## Mo1 Se2, freestanding sheet, -1.2% uniaxial strain in its plane, at right angles to a shortest lattice vector
PBEsol results
IP: 5.34 eV

## Co4 Fe2 Pb1 Si1 in R-3m, No. 166
RPBE results
DOS within ~0.2 eV of E_F: 0.624 states/eV per atom
spin polarization around the Fermi energy: -26.61 %
maximum atom-resolved spin moment: 2.743 Bohr magnetons